Task: estimate the harmonic transition-state theory on rev-vdW-DF2 result for the elementary step cyclo[C(O)CCH2CHCHCHCHCH]* + O* -> cyclo[C(O)CCH2CHCHCCHCH]* + OH* on the Rh(100) surface (remark: this method missed its lab check on barriers; a lower path, on which other bonds change too, may exist).
Answer: log10 of the forward rate constant in s⁻¹ (200 °C, per site at unit coverages) -0.2, log10 of the forward rate constant in s⁻¹ (300 °C, per site at unit coverages) 2.1, log10 of the forward rate constant in s⁻¹ (400 °C, per site at unit coverages) 3.7 and log10 of the backward rate constant in s⁻¹ (300 °C, per site at unit coverages) 0.6

Q: What does harmonic transition-state theory on rev-vdW-DF2 give for the reaction Ru(dmpd)2* → Ru(dmpd)* + dmpd* on Ru(10-15) precovered with 5.9 O per nm² (1.69 nm² cell, dmpd: 2,4-dimethylpentadienyl) (remark: this method missed its lab check on clean surfaces' barriers; the layer rearranges into a higher form than its reference, and a lower one may exist; the search may have missed a lower arrangement of the layer; only an estimate, as no saddle converged; may be too fast, as any rise to the separated fragments isn't counted; DFT didn't follow the whole path)?
A: The log10 of the forward rate constant in s⁻¹ (200 °C) is 7.1, the log10 of the forward rate constant in s⁻¹ (300 °C) is 8.4, the log10 of the forward rate constant in s⁻¹ (400 °C) is 9.3 and the log10 of the reaction probability per collision from the gas (300 °C, if the layer doesn't block it) is 0.0.

Task: estimate the harmonic transition-state theory on r²SCAN+rVV10//rev-vdW-DF2 result for the reaction BH3* → BH2* + H* on Ir(211) precovered with 3.7 B per nm² (1.09 nm² cell) (remark: the same calculation in rev-vdW-DF2 missed its lab check on clean surfaces' barriers; a bond is so stretched that an adsorbate may be little more than its pieces; an adsorbed state may be short-lived; no saddle was found on the path).
Answer: log10 of the forward rate constant in s⁻¹ (200 °C) 8.6, log10 of the forward rate constant in s⁻¹ (300 °C) 9.3 and log10 of the forward rate constant in s⁻¹ (400 °C) 9.8